First-principles data

wurtzite gallium nitride (P6$_{3}$mc), pair made of substitutional S on the N site and substitutional Sc on the Ga site, charge state +1, C_3v symmetry
functional: PBEsol at r2SCAN's lattice
average S–Ga bond length over 3 bonds to the defect S: 2.250 Å